First-principles data

CoBe4Si (space group P-6m2, #187), element: Si
functional: r²SCAN
surface energy for the energetically favored orientation and termination: 0.79 J m-2
electron work function for the energetically most favorable surface orientation and termination: 4.41 eV
Si fraction of the lowest-energy surface in top view: 41 %